{"compound": "CdCaF4", "space_group": "#123", "method": "DFT (LDA)", "remark": "doubtful: the cell and its end members may not have kept one structure", "excess enthalpy over a mechanical mixture of Fm-3m CaF2 and Fm-3m CdF2 [meV atom⁻¹]": -5.682}
{"compound": "CaCd3F8", "space_group": "Pm-3m", "method": "DFT (LDA)", "excess enthalpy over a mechanical mixture of Fm-3m CaF2 and Fm-3m CdF2 [meV atom⁻¹]": -6.497}